Relaxed structures from a DFT study of these cases:
- a 2-atom Bi cluster on Al(111)
- a single Bi adatom on Al(111)
- a 3-atom Bi cluster on Al(111)
- a 4-atom Bi cluster on Al(111)
- a 5-atom Bi cluster on Al(111)
- a 6-atom Bi cluster on Al(111)

They can include metastable forms and reference structures, such as a clean host or a free molecule. Learned potentials proposed many of the starting structures, and made any amorphous part.

A slab (Al64Bi4), relaxed in PBEsol with the first 32 atoms held:
68
Lattice="11.3542 0 0 5.6771 9.833 0 0 0 25.558" pbc="T T F"
Al 1.419 0.819 2.012
Al 4.258 0.819 2.012
Al 7.096 0.819 2.012
Al 9.935 0.819 2.012
Al 2.838 3.277 2.012
Al 5.677 3.277 2.012
Al 8.516 3.277 2.012
Al 11.354 3.277 2.012
Al 4.258 5.735 2.012
Al 7.096 5.735 2.012
Al 9.935 5.735 2.012
Al 12.773 5.735 2.012
Al 5.677 8.194 2.012
Al 8.516 8.194 2.012
Al 11.354 8.194 2.012
Al 14.193 8.194 2.012
Al 2.838 1.639 4.33
Al 5.677 1.639 4.33
Al 8.516 1.639 4.33
Al 11.354 1.639 4.33
Al 4.258 4.097 4.33
Al 7.096 4.097 4.33
Al 9.935 4.097 4.33
Al 12.773 4.097 4.33
Al 5.677 6.556 4.33
Al 8.516 6.556 4.33
Al 11.354 6.556 4.33
Al 14.193 6.556 4.33
Al 7.096 9.014 4.33
Al 9.935 9.014 4.33
Al 12.773 9.014 4.33
Al 15.613 9.014 4.33
Al 0.019 0.003 6.599
Al 4.25 2.471 6.598
Al 7.119 2.483 6.631
Al 12.777 2.482 6.646
Al 2.844 4.914 6.605
Al 5.686 4.929 6.618
Al 8.515 4.925 6.611
Al 11.356 4.925 6.589
Al 9.944 7.382 6.583
Al 15.612 7.383 6.579
Al 8.52 9.829 6.611
Al 5.706 0.012 6.651
Al 8.499 0.015 6.677
Al 9.933 2.469 6.669
Al 7.103 7.399 6.7
Al 12.785 7.4 6.683
Al 9.954 0.717 8.853
Al 1.437 0.809 8.879
Al 4.253 0.843 8.869
Al 5.642 3.299 8.935
Al 4.235 5.68 8.929
Al 9.942 5.732 8.901
Al 12.765 5.681 8.92
Al 7.042 0.921 8.986
Al 2.824 3.258 9.031
Al 11.312 3.288 8.967
Al 8.482 3.356 9.041
Al 7.094 5.747 8.97
Al 5.614 8.126 8.983
Al 14.239 8.097 8.996
Al 8.591 8.186 9.009
Al 11.307 8.17 8.989
Bi 12.871 9.057 11.24
Bi 9.254 1.781 11.322
Bi 7.057 8.899 11.289
Bi 12.524 2.207 11.409

A slab (Al64Bi4), relaxed in RPBE with the first 32 atoms held:
68
Lattice="11.4993 0 0 5.7497 9.9587 0 0 0 25.8846" pbc="T T F"
Al 1.437 0.83 2.038
Al 4.313 0.83 2.038
Al 7.187 0.83 2.038
Al 10.062 0.83 2.038
Al 2.875 3.319 2.038
Al 5.75 3.319 2.038
Al 8.624 3.319 2.038
Al 11.499 3.319 2.038
Al 4.313 5.809 2.038
Al 7.187 5.809 2.038
Al 10.062 5.809 2.038
Al 12.936 5.809 2.038
Al 5.75 8.298 2.038
Al 8.625 8.298 2.038
Al 11.499 8.298 2.038
Al 14.374 8.298 2.038
Al 2.875 1.66 4.385
Al 5.75 1.66 4.385
Al 8.625 1.66 4.385
Al 11.499 1.66 4.385
Al 4.313 4.15 4.385
Al 7.187 4.15 4.385
Al 10.062 4.15 4.385
Al 12.936 4.15 4.385
Al 5.75 6.639 4.385
Al 8.625 6.639 4.385
Al 11.499 6.639 4.385
Al 14.374 6.639 4.385
Al 7.187 9.129 4.385
Al 10.062 9.129 4.385
Al 12.936 9.129 4.385
Al 15.812 9.129 4.385
Al 8.633 0.007 6.682
Al 4.3 2.489 6.671
Al 7.185 2.493 6.671
Al 12.932 2.488 6.727
Al 5.719 4.983 6.673
Al 8.619 4.973 6.655
Al 11.516 4.956 6.688
Al 14.346 4.955 6.732
Al 7.169 7.491 6.741
Al 10.057 7.463 6.654
Al 12.932 7.455 6.678
Al 15.798 7.473 6.681
Al 8.597 9.948 6.725
Al 11.497 9.957 6.667
Al 11.487 0.004 6.768
Al 10.078 2.471 6.751
Al 4.355 0.831 8.981
Al 7.206 0.867 9.024
Al 5.752 3.331 9
Al 8.598 3.366 9.003
Al 4.259 5.772 9.036
Al 7.165 5.83 8.989
Al 10.075 5.796 8.961
Al 12.915 5.858 9.049
Al 8.768 8.273 9.045
Al 11.536 8.334 8.997
Al 14.343 8.347 9.018
Al 1.475 0.788 9.088
Al 2.918 3.25 9.132
Al 11.512 3.346 9.104
Al 5.607 8.269 9.106
Al 10.047 0.864 9.187
Bi 7.246 8.663 11.423
Bi 10.257 2.468 11.695
Bi 13.192 3.898 11.673
Bi 1.148 1.215 13.146

A slab (Al64Bi4), relaxed in PBEsol with the first 32 atoms held:
68
Lattice="11.3542 0 0 5.6771 9.833 0 0 0 25.558" pbc="T T F"
Al 1.419 0.819 2.012
Al 4.258 0.819 2.012
Al 7.096 0.819 2.012
Al 9.935 0.819 2.012
Al 2.838 3.277 2.012
Al 5.677 3.277 2.012
Al 8.516 3.277 2.012
Al 11.354 3.277 2.012
Al 4.258 5.735 2.012
Al 7.096 5.735 2.012
Al 9.935 5.735 2.012
Al 12.773 5.735 2.012
Al 5.677 8.194 2.012
Al 8.516 8.194 2.012
Al 11.354 8.194 2.012
Al 14.193 8.194 2.012
Al 2.838 1.639 4.33
Al 5.677 1.639 4.33
Al 8.516 1.639 4.33
Al 11.354 1.639 4.33
Al 4.258 4.097 4.33
Al 7.096 4.097 4.33
Al 9.935 4.097 4.33
Al 12.773 4.097 4.33
Al 5.677 6.556 4.33
Al 8.516 6.556 4.33
Al 11.354 6.556 4.33
Al 14.193 6.556 4.33
Al 7.096 9.014 4.33
Al 9.935 9.014 4.33
Al 12.773 9.014 4.33
Al 15.613 9.014 4.33
Al 5.672 -0.001 6.6
Al 8.518 0.005 6.607
Al 4.25 2.456 6.596
Al 7.091 2.458 6.596
Al 12.771 2.458 6.63
Al 5.648 4.919 6.601
Al 8.51 4.911 6.58
Al 11.366 4.898 6.608
Al 14.168 4.896 6.65
Al 9.932 7.369 6.579
Al 12.765 7.367 6.603
Al 15.594 7.377 6.606
Al 8.494 9.824 6.642
Al 11.34 0 6.672
Al 9.943 2.442 6.655
Al 7.077 7.391 6.654
Al 4.296 0.821 8.899
Al 7.109 0.853 8.934
Al 5.679 3.286 8.909
Al 8.481 3.321 8.893
Al 11.363 3.297 8.948
Al 4.206 5.7 8.944
Al 9.942 5.728 8.873
Al 7.073 5.754 8.899
Al 12.749 5.789 8.933
Al 8.641 8.17 8.922
Al 11.382 8.228 8.908
Al 14.159 8.235 8.927
Al 1.451 0.783 8.962
Al 2.884 3.21 8.994
Al 5.536 8.165 8.98
Al 9.916 0.843 9.05
Bi 7.14 8.595 11.258
Bi 12.987 3.908 11.448
Bi 10.087 2.477 11.475
Bi 1.112 1.255 12.87

A slab (Al64Bi5), relaxed in r2SCAN+rVV10 with the first 32 atoms held:
69
Lattice="11.284 0 0 5.642 9.7722 0 0 0 25.4" pbc="T T F"
Al 1.41 0.814 2
Al 4.232 0.814 2
Al 7.052 0.814 2
Al 9.874 0.814 2
Al 2.821 3.257 2
Al 5.642 3.257 2
Al 8.463 3.257 2
Al 11.284 3.257 2
Al 4.232 5.7 2
Al 7.052 5.7 2
Al 9.874 5.7 2
Al 12.694 5.7 2
Al 5.642 8.143 2
Al 8.463 8.143 2
Al 11.284 8.143 2
Al 14.105 8.143 2
Al 2.821 1.629 4.303
Al 5.642 1.629 4.303
Al 8.463 1.629 4.303
Al 11.284 1.629 4.303
Al 4.232 4.072 4.303
Al 7.052 4.072 4.303
Al 9.874 4.072 4.303
Al 12.694 4.072 4.303
Al 5.642 6.515 4.303
Al 8.463 6.515 4.303
Al 11.284 6.515 4.303
Al 14.105 6.515 4.303
Al 7.052 8.958 4.303
Al 9.874 8.958 4.303
Al 12.694 8.958 4.303
Al 15.516 8.958 4.303
Al 0.009 0.004 6.54
Al 5.65 0.004 6.548
Al 2.826 4.885 6.545
Al 7.051 7.327 6.536
Al 2.821 0.022 6.622
Al 8.469 0.023 6.606
Al 1.429 2.436 6.631
Al 4.223 2.439 6.614
Al 9.869 2.441 6.586
Al 5.667 4.874 6.626
Al 8.456 4.882 6.573
Al 11.296 4.897 6.623
Al 4.24 7.336 6.565
Al 9.894 7.32 6.608
Al 12.697 7.321 6.625
Al 7.066 2.446 6.654
Al 11.276 3.255 8.824
Al 8.464 8.136 8.842
Al 4.281 0.763 8.905
Al 7.043 0.779 8.921
Al 9.911 0.79 8.889
Al 5.578 3.211 8.909
Al 2.822 3.314 8.938
Al 8.473 3.28 8.91
Al 4.262 5.719 8.883
Al 9.828 5.696 8.91
Al 7.081 5.771 8.922
Al 5.653 8.139 8.86
Al 14.148 8.145 8.866
Al 11.309 8.19 8.913
Al 1.365 0.757 8.951
Al 12.782 5.708 8.954
Bi 2.765 1.645 11.243
Bi 11.255 6.443 11.234
Bi 6.724 4.15 11.252
Bi 8.524 1.598 11.392
Bi 11.298 3.239 11.586

A slab (Al64Bi5), relaxed in r2SCAN+rVV10 with the first 32 atoms held:
69
Lattice="11.284 0 0 5.642 9.7722 0 0 0 25.4" pbc="T T F"
Al 1.41 0.814 2
Al 4.232 0.814 2
Al 7.052 0.814 2
Al 9.874 0.814 2
Al 2.821 3.257 2
Al 5.642 3.257 2
Al 8.463 3.257 2
Al 11.284 3.257 2
Al 4.232 5.7 2
Al 7.052 5.7 2
Al 9.874 5.7 2
Al 12.694 5.7 2
Al 5.642 8.143 2
Al 8.463 8.143 2
Al 11.284 8.143 2
Al 14.105 8.143 2
Al 2.821 1.629 4.303
Al 5.642 1.629 4.303
Al 8.463 1.629 4.303
Al 11.284 1.629 4.303
Al 4.232 4.072 4.303
Al 7.052 4.072 4.303
Al 9.874 4.072 4.303
Al 12.694 4.072 4.303
Al 5.642 6.515 4.303
Al 8.463 6.515 4.303
Al 11.284 6.515 4.303
Al 14.105 6.515 4.303
Al 7.052 8.958 4.303
Al 9.874 8.958 4.303
Al 12.694 8.958 4.303
Al 15.516 8.958 4.303
Al 5.636 -0.001 6.547
Al 2.821 4.881 6.546
Al 11.282 4.889 6.541
Al 2.82 0.013 6.618
Al 8.454 0.002 6.629
Al 1.429 2.438 6.628
Al 4.217 2.441 6.634
Al 7.055 2.436 6.626
Al 9.853 2.433 6.612
Al 5.642 4.894 6.591
Al 8.463 4.898 6.581
Al 4.244 7.315 6.61
Al 9.851 7.319 6.629
Al 12.693 7.321 6.566
Al 5.638 9.766 6.552
Al 7.048 7.319 6.66
Al 5.648 3.271 8.836
Al 11.278 3.264 8.844
Al 1.341 0.808 8.915
Al 4.279 0.792 8.941
Al 9.899 0.778 8.921
Al 8.484 3.301 8.916
Al 9.924 5.642 8.932
Al 4.195 5.683 8.904
Al 7.069 5.686 8.922
Al 12.687 5.696 8.862
Al 11.28 8.108 8.884
Al 14.084 8.11 8.867
Al 5.615 8.177 8.923
Al 8.45 8.233 8.911
Al 7.011 0.737 8.952
Al 2.795 3.326 8.959
Bi 8.393 1.68 11.234
Bi 2.884 1.668 11.257
Bi 8.673 6.775 11.254
Bi 5.551 6.504 11.398
Bi 5.609 3.28 11.601

A slab (Al64Bi5), relaxed in r2SCAN+rVV10 with the first 32 atoms held:
69
Lattice="11.284 0 0 5.642 9.7722 0 0 0 25.4" pbc="T T F"
Al 1.41 0.814 2
Al 4.232 0.814 2
Al 7.052 0.814 2
Al 9.874 0.814 2
Al 2.821 3.257 2
Al 5.642 3.257 2
Al 8.463 3.257 2
Al 11.284 3.257 2
Al 4.232 5.7 2
Al 7.052 5.7 2
Al 9.874 5.7 2
Al 12.694 5.7 2
Al 5.642 8.143 2
Al 8.463 8.143 2
Al 11.284 8.143 2
Al 14.105 8.143 2
Al 2.821 1.629 4.303
Al 5.642 1.629 4.303
Al 8.463 1.629 4.303
Al 11.284 1.629 4.303
Al 4.232 4.072 4.303
Al 7.052 4.072 4.303
Al 9.874 4.072 4.303
Al 12.694 4.072 4.303
Al 5.642 6.515 4.303
Al 8.463 6.515 4.303
Al 11.284 6.515 4.303
Al 14.105 6.515 4.303
Al 7.052 8.958 4.303
Al 9.874 8.958 4.303
Al 12.694 8.958 4.303
Al 15.516 8.958 4.303
Al 8.453 0.016 6.638
Al 4.219 2.428 6.554
Al 7.055 2.42 6.587
Al 12.684 2.438 6.555
Al 5.626 4.892 6.561
Al 8.473 4.867 6.624
Al 11.267 4.876 6.642
Al 14.098 4.896 6.606
Al 4.23 7.321 6.598
Al 7.023 7.317 6.593
Al 9.861 7.311 6.566
Al 12.699 7.334 6.558
Al 8.447 9.742 6.587
Al 11.269 9.769 6.574
Al 16.913 9.757 6.567
Al 9.863 2.438 6.675
Al 5.62 3.257 8.84
Al 7.041 5.676 8.835
Al 1.417 0.785 8.875
Al 4.206 0.802 8.881
Al 9.941 0.797 8.939
Al 2.845 3.231 8.862
Al 8.417 3.265 8.942
Al 4.215 5.676 8.914
Al 12.68 5.762 8.9
Al 8.417 8.142 8.891
Al 11.254 8.167 8.852
Al 14.078 8.201 8.876
Al 6.956 0.831 8.964
Al 11.382 3.221 8.963
Al 9.863 5.802 8.956
Al 5.619 8.131 8.982
Bi 9.96 4.108 11.199
Bi 8.474 0.897 11.349
Bi 13.831 5.235 11.452
Bi 5.455 6.603 11.476
Bi 14.341 7.967 12.718

A slab (Al64Bi5), relaxed in r2SCAN+rVV10 with the first 32 atoms held:
69
Lattice="11.284 0 0 5.642 9.7722 0 0 0 25.4" pbc="T T F"
Al 1.41 0.814 2
Al 4.232 0.814 2
Al 7.052 0.814 2
Al 9.874 0.814 2
Al 2.821 3.257 2
Al 5.642 3.257 2
Al 8.463 3.257 2
Al 11.284 3.257 2
Al 4.232 5.7 2
Al 7.052 5.7 2
Al 9.874 5.7 2
Al 12.694 5.7 2
Al 5.642 8.143 2
Al 8.463 8.143 2
Al 11.284 8.143 2
Al 14.105 8.143 2
Al 2.821 1.629 4.303
Al 5.642 1.629 4.303
Al 8.463 1.629 4.303
Al 11.284 1.629 4.303
Al 4.232 4.072 4.303
Al 7.052 4.072 4.303
Al 9.874 4.072 4.303
Al 12.694 4.072 4.303
Al 5.642 6.515 4.303
Al 8.463 6.515 4.303
Al 11.284 6.515 4.303
Al 14.105 6.515 4.303
Al 7.052 8.958 4.303
Al 9.874 8.958 4.303
Al 12.694 8.958 4.303
Al 15.516 8.958 4.303
Al 1.417 2.44 6.547
Al 9.879 2.44 6.543
Al 4.245 2.425 6.604
Al 7.055 2.424 6.604
Al 2.825 4.883 6.585
Al 5.66 4.895 6.562
Al 8.467 4.898 6.635
Al 11.279 4.891 6.567
Al 4.243 7.322 6.569
Al 7.054 7.324 6.647
Al 9.863 7.317 6.58
Al 12.681 7.324 6.596
Al 5.665 9.756 6.632
Al 8.459 9.767 6.605
Al 14.097 9.751 6.561
Al 5.652 0.001 6.654
Al 8.505 3.213 8.835
Al 11.308 3.261 8.827
Al 4.2 0.817 8.927
Al 9.902 0.811 8.866
Al 1.45 0.933 8.903
Al 2.846 3.291 8.863
Al 5.663 3.307 8.852
Al 4.224 5.692 8.888
Al 12.701 5.679 8.891
Al 11.26 8.109 8.895
Al 14.087 8.13 8.876
Al 8.456 8.173 8.931
Al 7.131 0.807 8.971
Al 7.02 5.7 8.988
Al 9.924 5.676 8.954
Al 5.586 8.084 8.953
Bi 5.588 1.557 11.284
Bi 8.489 4.994 11.318
Bi 6.763 9.231 11.267
Bi 11.708 8.314 11.632
Bi 8.955 7.675 12.68

A slab (Al64Bi5), relaxed in r2SCAN+rVV10 with the first 32 atoms held:
69
Lattice="11.284 0 0 5.642 9.7722 0 0 0 25.4" pbc="T T F"
Al 1.41 0.814 2
Al 4.232 0.814 2
Al 7.052 0.814 2
Al 9.874 0.814 2
Al 2.821 3.257 2
Al 5.642 3.257 2
Al 8.463 3.257 2
Al 11.284 3.257 2
Al 4.232 5.7 2
Al 7.052 5.7 2
Al 9.874 5.7 2
Al 12.694 5.7 2
Al 5.642 8.143 2
Al 8.463 8.143 2
Al 11.284 8.143 2
Al 14.105 8.143 2
Al 2.821 1.629 4.303
Al 5.642 1.629 4.303
Al 8.463 1.629 4.303
Al 11.284 1.629 4.303
Al 4.232 4.072 4.303
Al 7.052 4.072 4.303
Al 9.874 4.072 4.303
Al 12.694 4.072 4.303
Al 5.642 6.515 4.303
Al 8.463 6.515 4.303
Al 11.284 6.515 4.303
Al 14.105 6.515 4.303
Al 7.052 8.958 4.303
Al 9.874 8.958 4.303
Al 12.694 8.958 4.303
Al 15.516 8.958 4.303
Al 1.413 2.437 6.575
Al 4.231 2.437 6.572
Al 7.053 2.44 6.589
Al 9.873 2.446 6.576
Al 5.647 4.881 6.566
Al 8.466 4.877 6.58
Al 11.286 4.888 6.585
Al 14.103 4.889 6.577
Al 7.066 7.335 6.641
Al 9.873 7.325 6.582
Al 12.695 7.321 6.583
Al 15.512 7.333 6.564
Al 5.664 9.771 6.644
Al 11.281 9.77 6.564
Al 14.109 9.769 6.559
Al 8.454 9.762 6.658
Al 4.248 0.822 8.888
Al 7.051 0.825 8.878
Al 9.859 0.846 8.864
Al 5.642 3.25 8.895
Al 2.831 3.261 8.884
Al 8.456 3.254 8.902
Al 11.275 3.276 8.897
Al 4.239 5.69 8.876
Al 7.05 5.666 8.879
Al 9.875 5.672 8.912
Al 12.712 5.687 8.896
Al 5.605 8.103 8.925
Al 11.313 8.169 8.89
Al 14.095 8.166 8.895
Al 1.404 0.906 9.003
Al 8.545 8.078 9.004
Bi 7.015 8.95 11.213
Bi 11.941 6.852 11.757
Bi 14.904 8.122 11.897
Bi 3.169 5.134 11.969
Bi 13.571 6.843 14.33

A slab (Al64Bi5), relaxed in RPBE with the first 32 atoms held:
69
Lattice="11.4993 0 0 5.7497 9.9587 0 0 0 25.8846" pbc="T T F"
Al 1.437 0.83 2.038
Al 4.313 0.83 2.038
Al 7.187 0.83 2.038
Al 10.062 0.83 2.038
Al 2.875 3.319 2.038
Al 5.75 3.319 2.038
Al 8.624 3.319 2.038
Al 11.499 3.319 2.038
Al 4.313 5.809 2.038
Al 7.187 5.809 2.038
Al 10.062 5.809 2.038
Al 12.936 5.809 2.038
Al 5.75 8.298 2.038
Al 8.625 8.298 2.038
Al 11.499 8.298 2.038
Al 14.374 8.298 2.038
Al 2.875 1.66 4.385
Al 5.75 1.66 4.385
Al 8.625 1.66 4.385
Al 11.499 1.66 4.385
Al 4.313 4.15 4.385
Al 7.187 4.15 4.385
Al 10.062 4.15 4.385
Al 12.936 4.15 4.385
Al 5.75 6.639 4.385
Al 8.625 6.639 4.385
Al 11.499 6.639 4.385
Al 14.374 6.639 4.385
Al 7.187 9.129 4.385
Al 10.062 9.129 4.385
Al 12.936 9.129 4.385
Al 15.812 9.129 4.385
Al 2.877 4.979 6.65
Al 11.499 4.985 6.641
Al 2.878 0.018 6.736
Al 5.743 0.003 6.653
Al 8.614 0.009 6.747
Al 1.461 2.486 6.738
Al 7.191 2.486 6.746
Al 10.037 2.484 6.724
Al 5.75 4.99 6.7
Al 8.626 4.999 6.689
Al 4.331 7.456 6.725
Al 10.031 7.462 6.746
Al 12.938 7.468 6.667
Al 5.747 9.949 6.652
Al 4.296 2.487 6.755
Al 7.187 7.461 6.785
Al 5.755 3.34 8.977
Al 11.494 3.333 8.978
Al 12.927 5.814 8.987
Al 11.489 8.263 9.021
Al 14.353 8.267 9.014
Al 7.134 0.743 9.107
Al 1.359 0.831 9.061
Al 4.37 0.814 9.103
Al 10.093 0.793 9.063
Al 2.845 3.413 9.112
Al 8.65 3.387 9.072
Al 4.274 5.795 9.065
Al 7.205 5.791 9.079
Al 10.125 5.751 9.083
Al 5.723 8.337 9.082
Al 8.605 8.419 9.077
Bi 2.937 1.738 11.432
Bi 8.545 1.722 11.402
Bi 8.862 6.908 11.432
Bi 5.693 6.615 11.602
Bi 5.721 3.355 11.783

A slab (Al64Bi5), relaxed in PBEsol with the first 32 atoms held:
69
Lattice="11.3542 0 0 5.6771 9.833 0 0 0 25.558" pbc="T T F"
Al 1.419 0.819 2.012
Al 4.258 0.819 2.012
Al 7.096 0.819 2.012
Al 9.935 0.819 2.012
Al 2.838 3.277 2.012
Al 5.677 3.277 2.012
Al 8.516 3.277 2.012
Al 11.354 3.277 2.012
Al 4.258 5.735 2.012
Al 7.096 5.735 2.012
Al 9.935 5.735 2.012
Al 12.773 5.735 2.012
Al 5.677 8.194 2.012
Al 8.516 8.194 2.012
Al 11.354 8.194 2.012
Al 14.193 8.194 2.012
Al 2.838 1.639 4.33
Al 5.677 1.639 4.33
Al 8.516 1.639 4.33
Al 11.354 1.639 4.33
Al 4.258 4.097 4.33
Al 7.096 4.097 4.33
Al 9.935 4.097 4.33
Al 12.773 4.097 4.33
Al 5.677 6.556 4.33
Al 8.516 6.556 4.33
Al 11.354 6.556 4.33
Al 14.193 6.556 4.33
Al 7.096 9.014 4.33
Al 9.935 9.014 4.33
Al 12.773 9.014 4.33
Al 15.613 9.014 4.33
Al 2.837 0.017 6.649
Al 9.916 2.45 6.647
Al 5.676 4.929 6.613
Al 8.519 4.934 6.604
Al 11.355 4.919 6.572
Al 14.19 4.915 6.573
Al 4.271 7.364 6.647
Al 12.774 7.371 6.601
Al 11.349 9.83 6.574
Al 17.026 9.827 6.582
Al 8.508 0.003 6.667
Al 1.437 2.453 6.662
Al 4.239 2.454 6.658
Al 7.104 2.451 6.651
Al 7.092 7.369 6.695
Al 9.91 7.367 6.664
Al 5.683 3.292 8.839
Al 8.536 3.34 8.95
Al 11.349 3.283 8.899
Al 4.218 5.715 8.946
Al 12.766 5.734 8.9
Al 11.344 8.155 8.935
Al 14.173 8.164 8.928
Al 7.047 0.738 8.986
Al 1.344 0.816 8.962
Al 4.318 0.797 8.972
Al 9.962 0.784 8.968
Al 2.814 3.357 8.995
Al 7.112 5.716 8.954
Al 9.995 5.676 8.969
Al 5.651 8.232 8.974
Al 8.497 8.304 8.954
Bi 2.928 1.687 11.271
Bi 8.417 1.72 11.25
Bi 8.721 6.802 11.267
Bi 5.609 6.513 11.419
Bi 5.646 3.308 11.592

A slab (Al64Bi5), relaxed in RPBE with the first 32 atoms held:
69
Lattice="11.4993 0 0 5.7497 9.9587 0 0 0 25.8846" pbc="T T F"
Al 1.437 0.83 2.038
Al 4.313 0.83 2.038
Al 7.187 0.83 2.038
Al 10.062 0.83 2.038
Al 2.875 3.319 2.038
Al 5.75 3.319 2.038
Al 8.624 3.319 2.038
Al 11.499 3.319 2.038
Al 4.313 5.809 2.038
Al 7.187 5.809 2.038
Al 10.062 5.809 2.038
Al 12.936 5.809 2.038
Al 5.75 8.298 2.038
Al 8.625 8.298 2.038
Al 11.499 8.298 2.038
Al 14.374 8.298 2.038
Al 2.875 1.66 4.385
Al 5.75 1.66 4.385
Al 8.625 1.66 4.385
Al 11.499 1.66 4.385
Al 4.313 4.15 4.385
Al 7.187 4.15 4.385
Al 10.062 4.15 4.385
Al 12.936 4.15 4.385
Al 5.75 6.639 4.385
Al 8.625 6.639 4.385
Al 11.499 6.639 4.385
Al 14.374 6.639 4.385
Al 7.187 9.129 4.385
Al 10.062 9.129 4.385
Al 12.936 9.129 4.385
Al 15.812 9.129 4.385
Al 1.443 2.485 6.643
Al 10.061 2.488 6.642
Al 4.328 2.46 6.712
Al 7.19 2.464 6.719
Al 2.874 4.978 6.676
Al 5.777 4.991 6.657
Al 11.49 4.987 6.667
Al 4.327 7.463 6.668
Al 10.048 7.462 6.701
Al 12.911 7.464 6.701
Al 5.777 9.935 6.748
Al 8.618 9.942 6.73
Al 14.364 9.936 6.663
Al 5.756 -0.001 6.801
Al 8.628 4.996 6.77
Al 7.194 7.465 6.789
Al 11.51 3.327 8.943
Al 10.085 0.818 8.985
Al 8.658 3.263 8.99
Al 2.892 3.353 8.981
Al 5.767 3.378 8.983
Al 4.296 5.8 9.001
Al 12.941 5.79 9.022
Al 14.333 8.278 9.007
Al 4.256 0.827 9.102
Al 7.27 0.802 9.146
Al 1.466 0.968 9.066
Al 10.124 5.78 9.127
Al 5.662 8.227 9.118
Al 8.608 8.317 9.131
Al 11.459 8.256 9.078
Al 7.133 5.808 9.163
Bi 5.713 1.576 11.465
Bi 8.657 5.179 11.52
Bi 6.799 9.439 11.456
Bi 11.821 8.479 11.88
Bi 9.022 7.891 12.953

A slab (Al64Bi5), relaxed in PBEsol with the first 32 atoms held:
69
Lattice="11.3542 0 0 5.6771 9.833 0 0 0 25.558" pbc="T T F"
Al 1.419 0.819 2.012
Al 4.258 0.819 2.012
Al 7.096 0.819 2.012
Al 9.935 0.819 2.012
Al 2.838 3.277 2.012
Al 5.677 3.277 2.012
Al 8.516 3.277 2.012
Al 11.354 3.277 2.012
Al 4.258 5.735 2.012
Al 7.096 5.735 2.012
Al 9.935 5.735 2.012
Al 12.773 5.735 2.012
Al 5.677 8.194 2.012
Al 8.516 8.194 2.012
Al 11.354 8.194 2.012
Al 14.193 8.194 2.012
Al 2.838 1.639 4.33
Al 5.677 1.639 4.33
Al 8.516 1.639 4.33
Al 11.354 1.639 4.33
Al 4.258 4.097 4.33
Al 7.096 4.097 4.33
Al 9.935 4.097 4.33
Al 12.773 4.097 4.33
Al 5.677 6.556 4.33
Al 8.516 6.556 4.33
Al 11.354 6.556 4.33
Al 14.193 6.556 4.33
Al 7.096 9.014 4.33
Al 9.935 9.014 4.33
Al 12.773 9.014 4.33
Al 15.613 9.014 4.33
Al 4.272 2.437 6.638
Al 7.099 2.439 6.639
Al 1.424 2.459 6.571
Al 9.938 2.455 6.573
Al 2.838 4.914 6.613
Al 5.698 4.926 6.585
Al 11.349 4.921 6.594
Al 4.267 7.366 6.597
Al 9.916 7.362 6.597
Al 12.76 7.366 6.624
Al 8.507 9.819 6.64
Al 14.188 9.81 6.59
Al 5.685 0.007 6.686
Al 8.519 4.926 6.678
Al 7.1 7.372 6.693
Al 5.697 9.814 6.666
Al 9.963 0.806 8.906
Al 1.45 0.949 8.938
Al 8.549 3.219 8.89
Al 2.859 3.309 8.9
Al 5.695 3.332 8.896
Al 11.369 3.285 8.865
Al 4.239 5.727 8.918
Al 12.773 5.719 8.945
Al 11.309 8.157 8.885
Al 14.158 8.173 8.932
Al 4.206 0.808 8.97
Al 7.178 0.791 9.008
Al 7.04 5.738 9.027
Al 9.989 5.711 8.989
Al 5.598 8.128 8.996
Al 8.51 8.203 9.006
Bi 5.633 1.549 11.295
Bi 8.533 5.06 11.34
Bi 6.802 9.29 11.287
Bi 11.81 8.359 11.599
Bi 9.043 7.757 12.634

A slab (Al64Bi6), relaxed in r2SCAN+rVV10 with the first 32 atoms held:
70
Lattice="11.284 0 0 5.642 9.7722 0 0 0 25.4" pbc="T T F"
Al 1.41 0.814 2
Al 4.232 0.814 2
Al 7.052 0.814 2
Al 9.874 0.814 2
Al 2.821 3.257 2
Al 5.642 3.257 2
Al 8.463 3.257 2
Al 11.284 3.257 2
Al 4.232 5.7 2
Al 7.052 5.7 2
Al 9.874 5.7 2
Al 12.694 5.7 2
Al 5.642 8.143 2
Al 8.463 8.143 2
Al 11.284 8.143 2
Al 14.105 8.143 2
Al 2.821 1.629 4.303
Al 5.642 1.629 4.303
Al 8.463 1.629 4.303
Al 11.284 1.629 4.303
Al 4.232 4.072 4.303
Al 7.052 4.072 4.303
Al 9.874 4.072 4.303
Al 12.694 4.072 4.303
Al 5.642 6.515 4.303
Al 8.463 6.515 4.303
Al 11.284 6.515 4.303
Al 14.105 6.515 4.303
Al 7.052 8.958 4.303
Al 9.874 8.958 4.303
Al 12.694 8.958 4.303
Al 15.516 8.958 4.303
Al 2.819 0.015 6.581
Al 5.656 0.003 6.599
Al 8.45 0.008 6.63
Al 4.209 2.438 6.601
Al 7.056 2.444 6.568
Al 9.863 2.439 6.585
Al 1.428 2.458 6.612
Al 5.649 4.888 6.581
Al 8.462 4.89 6.64
Al 11.299 4.883 6.616
Al 14.093 4.879 6.606
Al 4.233 7.334 6.551
Al 9.868 7.323 6.623
Al 12.689 7.349 6.598
Al 5.652 9.767 6.574
Al 7.061 7.321 6.655
Al 9.896 0.783 8.842
Al 1.41 0.794 8.875
Al 4.239 0.821 8.915
Al 7.016 0.864 8.932
Al 5.621 3.247 8.89
Al 8.456 3.243 8.928
Al 11.243 3.2 8.885
Al 2.825 3.276 8.947
Al 4.235 5.699 8.857
Al 12.729 5.742 8.936
Al 5.639 8.14 8.917
Al 11.278 8.148 8.884
Al 8.503 8.186 8.902
Al 6.989 5.641 8.992
Al 9.933 5.649 8.967
Al 14.173 8.105 8.95
Bi 8.424 6.577 11.207
Bi 12.378 4.018 11.318
Bi 12.952 9.092 11.296
Bi 2.919 1.502 11.491
Bi 9.44 1.608 11.503
Bi 6.198 9.272 11.565
